Calculations on C24H12B2N4S4 (P-1) (at 1 GPa) with DD-r2SCANH (remark: doubtful: the k-mesh, or the interpolation on it, may be too coarse) yield a calculated smallest direct gap of 1.413 eV.